DFT-PBEsol run on CuCdGaS3 (space group C2221), carriers: holes, per-atom: 0.05 finished: critical temperature for superconductivity with p-type doping of 0.05 holes per atom = 0.0 K, superconducting Tc from an anisotropic calculation at a hole concentration of 0.05 per atom = 0.0 K, electron-phonon coupling strength at a hole concentration of 0.05 per atom = 0.15, ω_log at 0.05 holes/atom = 14.4 meV